According to r2SCAN+rVV10 on r2SCAN geometries, an extra Sc atom in hydrogenated amorphous silicon carbonitride (SiCN:H) with 39% H (charge +2, Fermi level at mid-gap, mean over cells' lowest sites) (remark: not checked against measurements; the glass is a bond-switching model; the glass settled further in some cells) has a heat of solution relative to bulk Sc of 1.30 eV and an E_sol (ref. free Sc atom) of -2.90 eV. At the r2SCAN+rVV10 level, one He atom in bond-switching model of amorphous SiO2 at normal density (at one cell's lowest site, centred 3.05 Å from the nearest atom of the undisturbed glass, closest contact He to O 3.06 Å) (remark: not checked against measurements; the glass is a bond-switching model) shows a solution energy E_sol (gas-phase reference, negative = bound) of -0.04 eV and a ZPE term in the dissolution energy of 0.01 eV. At the PBEsol on r2SCAN geometries level, Zn interstitial in hydrogenated amorphous silicon carbonitride (a-SiCN:H, 21 at.% H) (charge +2, Fermi level at mid-gap, mean over cells' lowest sites) (remark: not checked against measurements; the glass is a bond-switching model; the guest binds to a flaw of the glass in some cells; the glass settled further in some cells) shows a heat of solution relative to bulk Zn of 1.70 eV and an E_sol (ref. free Zn atom) of 0.12 eV. According to r2SCAN+rVV10 on rescaled r2SCAN geometries, the N–vacancy complex in cubic Cu (Fm-3m) (N next to 5 Cu, including the vacancy's formation, N taken from NH3 with release of H2) (remark: not checked against measurements) has an E_sol (no ZPE) of 3.76 eV and a solution energy including r2SCAN zero-point energy of 3.33 eV. At the PBEsol on r2SCAN geometries level, Mo dissolved interstitially in amorphous silicon nitride SiN:H with 20% H (charge +4, Fermi level at mid-gap, mean over cells' lowest sites) (remark: not checked against measurements; the glass is a bond-switching model; charge or spin leaves the guest in some cells) shows a heat of solution relative to bulk Mo of 8.24 eV and an E_sol (ref. free Mo atom) of 1.12 eV. At the r2SCAN level, Ru_W in tetragonal WSi2 (I4/mmm) (rich limits set by the pure elements or spontaneous vacancies, ignoring other compounds) (remark: not checked against measurements; may not be converged with the cell's size) shows a solution energy of Ru under W-rich conditions, relative to bulk Ru of 0.38 eV and a solution energy of Ru under Si-rich conditions, relative to bulk Ru of -0.56 eV. According to PBEsol on r2SCAN geometries, Si on C's site in TaC (Fm-3m) (rich limits set by the pure elements or spontaneous vacancies, ignoring other compounds) (remark: not checked against measurements) has a solution energy of Si under Ta-rich conditions, relative to bulk Si of 3.38 eV and a solution energy of Si under C-rich conditions, relative to bulk Si of 3.81 eV. According to RPBE on r2SCAN geometries, Co_Al in cubic Al3Sc (Pm-3m) (remark: not checked against measurements) has a solution energy of Co relative to bulk Co and bulk Al of 0.04 eV. At the r2SCAN level, an extra Ru atom in organosilicate glass (SiCOH) with two methyl groups to three Si (charge -1, Fermi level at mid-gap, mean over cells' lowest sites) (remark: not checked against measurements; the glass is a bond-switching model) shows a heat of solution relative to bulk Ru of 5.85 eV and an E_sol (ref. free Ru atom) of -0.42 eV. According to r2SCAN, an extra Sn atom in hydrogenated amorphous silicon nitride (SiN:H) with 20% H (charge +1, Fermi level at mid-gap, mean over cells' lowest sites) (remark: not checked against measurements; the glass is a bond-switching model; the guest binds to a flaw of the glass in some cells) has a heat of solution relative to bulk Sn of 2.40 eV and an E_sol (ref. free Sn atom) of -0.73 eV. At the r2SCAN on r2SCAN+rVV10 geometries level, one H2O molecule in a-C:H with 36 at.% H (modeled as C96H54) (at one cell's lowest site, centred 2.15 Å from the nearest atom of the undisturbed glass, closest contact H to C 2.06 Å) (remark: not checked against measurements; the glass is a bond-switching model; for the intact gas, which may also react with the glass) shows a solution energy E_sol (gas-phase reference, negative = bound) of -0.21 eV. At the r2SCAN level, the bound N–vacancy pair, with the vacancy on the Rh site, in orthorhombic RhSi (Pnma) (N next to 3 Si and 1 Rh, including the vacancy's formation, N taken from N2 gas, removed Rh referred to the pure element) (remark: not checked against measurements) shows an E_sol (no ZPE) of 2.84 eV and an E_sol (with ZPE) of 2.87 eV. At the r2SCAN level, Li_Ti in tetragonal TiTaN2 (I4_1/amd) (an ordered alloy) (remark: not checked against measurements) shows a solution energy of Li relative to bulk Li and bulk Ti of -0.04 eV. At the PBEsol on rescaled RPBE geometries level, H_i in cubic Co (Fm-3m) (ferromagnetic, most stable site, H next to 6 Co, H taken from H2 gas) shows an E_sol (no ZPE) of -0.09 eV and a solution energy including RPBE zero-point energy of -0.07 eV. At the r2SCAN on r2SCAN+rVV10 geometries level, one Ne atom in vitreous Si4O5N2 (at one cell's lowest site, centred 2.79 Å from the nearest atom of the undisturbed glass, closest contact Ne to O 2.82 Å) (remark: not checked against measurements; a learned potential made the glass) shows a solution energy E_sol (gas-phase reference, negative = bound) of -0.04 eV. At the PBEsol on r2SCAN geometries level, interstitially incorporated Ti in amorphous NbN (relaxed from the largest voids, mean over sites) (remark: not checked against measurements; a learned potential made the glass; the glass settled further at some sites) shows a heat of solution relative to bulk Ti of -1.73 eV. According to RPBE on r2SCAN geometries, interstitially incorporated Mg in amorphous Ta4N5 (relaxed from the largest voids, mean over sites) (remark: not checked against measurements; a learned potential made the glass; the glass settled further at some sites) has a heat of solution relative to bulk Mg of 0.02 eV. At the PBE0-D3(BJ) on r2SCAN+rVV10 geometries level, one NH3 molecule in hydrogenated amorphous silicon carbide (SiC:H) with 42% H (modelled as Si40C44H60) (at one cell's lowest site, centred 2.8 Å from the nearest atom of the undisturbed glass, closest contact H to H 2.36 Å) (remark: not checked against measurements; the glass is a bond-switching model) shows a solution energy E_sol (gas-phase reference, negative = bound) of -0.48 eV. At the r2SCAN level, Mo on Zr's site in ZrN (Fm-3m) (remark: not checked against measurements) shows a solution energy of Mo relative to bulk Mo and bulk Zr of 3.21 eV. At the RPBE on rescaled r2SCAN geometries level, interstitial F in Ni3Si (Pm-3m) (most stable site, F next to 1 Si and 3 Ni, F taken from F2 gas) (remark: not checked against measurements) shows an E_sol (no ZPE) of 1.90 eV and a solution energy including r2SCAN zero-point energy of 1.95 eV. At the rev-vdW-DF2 on r2SCAN+rVV10 geometries level, one NH3 molecule in a-SiCN:H with 21 at.% H (modeled as Si46N32C26H28) (at one cell's lowest site, centred 1.57 Å from the nearest atom of the undisturbed glass, closest contact H to H 1.62 Å) (remark: not checked against measurements; the glass is a bond-switching model; bonds of the glass change; for the intact gas, which may also react with the glass) shows a solution energy E_sol (gas-phase reference, negative = bound) of -0.27 eV. At the PBEsol on r2SCAN geometries level, Ni_Ta in cubic Ta (Im-3m) (remark: not checked against measurements) shows a heat of solution of Ni from bulk nickel of 0.08 eV. According to optB86b-vdW on r2SCAN geometries, Pd_i in orthorhombic NiSi (Pnma) (remark: not checked against measurements; it pushes an atom of Ni off its site) has a heat of solution of Pd from bulk palladium of 0.73 eV. At the PBEsol on rescaled r2SCAN geometries level, O trapped at a vacancy of Sc in ScAl (Pm-3m) (O next to 2 Al and 3 Sc, including the vacancy's formation, O taken from O2 gas, removed Sc referred to the pure element) (remark: not checked against measurements; a site further from the vacancy may bind it more) shows an E_sol (no ZPE) of -3.36 eV and a solution energy including r2SCAN zero-point energy of -3.33 eV. According to PBEsol on r2SCAN geometries, Co_W in trigonal W2C (P-31m) (rich limits set by the pure elements or spontaneous vacancies, ignoring other compounds) (remark: not checked against measurements) has a solution energy of Co under W-rich conditions, relative to bulk Co of 0.74 eV and a solution energy of Co under C-rich conditions, relative to bulk Co of 0.64 eV. At the HSE06 on r2SCAN geometries level, Mg interstitial in hydrogenated amorphous silicon carbonitride (a-SiCN:H, 39 at.% H) (charge +2, Fermi level at mid-gap, mean over cells' lowest sites) (remark: not checked against measurements; the glass is a bond-switching model; the glass settled further in some cells) shows an E_sol (ref. free Mg atom) of -0.23 eV. At the optB86b-vdW on r2SCAN geometries level, Co_V in hexagonal V2AlC (P6_3/mmc) (remark: not checked against measurements) shows a solution energy of Co relative to bulk Co and bulk V of 1.51 eV. According to RPBE on r2SCAN geometries, Co_B in hexagonal TaB2 (P6/mmm) (remark: not checked against measurements) has a solution energy of Co relative to bulk Co and bulk B of -0.53 eV. At the r2SCAN level, one additional Co atom in an amorphous borosilicate network with four B atoms per 15 Si atoms (charge -1, Fermi level at mid-gap, mean over cells' lowest sites) (remark: not checked against measurements; the glass is a bond-switching model) shows a heat of solution relative to bulk Co of 4.96 eV and an E_sol (ref. free Co atom) of 0.33 eV. At the r2SCAN+rVV10 on r2SCAN geometries level, an extra Sc atom in amorphous SiO2 (charge +2, Fermi level at mid-gap, mean over cells' lowest sites) (remark: not checked against measurements; a learned potential made the glass) shows a heat of solution relative to bulk Sc of -0.09 eV and an E_sol (ref. free Sc atom) of -4.28 eV. According to r2SCAN, B trapped at a vacancy in Ir (Fm-3m) (B next to 5 Ir, including the vacancy's formation, B taken from α-rhombohedral B) (remark: not checked against measurements) has an E_sol (no ZPE) of 1.47 eV. According to PBEsol on r2SCAN geometries, interstitially incorporated Ag in amorphous Na2Si2O5 (charge 0, mean over cells' lowest sites) (remark: not checked against measurements; a learned potential made the glass) has a heat of solution relative to bulk Ag of 2.71 eV and an E_sol (ref. free Ag atom) of -0.38 eV.